{"formula": "HZO", "sg": "Pc, monoclinic", "case": "F(O)-W(Hf) complex, polar orthorhombic phase, Hf and Zr in alternate (001) planes, charge +1, spin 1, on the O site with 2 Hf and 1 Zr at a mean 2.11 Å, about C1 symmetry, nucleus: Zr with 7 O at 2.03 to 2.29 Å, 3.38 Å from the atom with the most spin", "xc": "DD-PBE0 on HSE06 geometries", "remark": "not checked against measurements", "e²qQ/h (⁹¹Zr) [MHz]": 22.4}